At the PET-OMat-S (machine-learned potential) level, Sc2Hf2BiSb (space group I4mm) shows an E_f of -0.50 eV/atom.
At the r2SCAN level, wurtzite-stannite Cu2CdSiSe4 (under uniaxial strain of +1% in the [010] direction) (remark: without LO-TO splitting) shows a maximum zone-center phonon frequency (no LO-TO splitting) of 410 1/cm.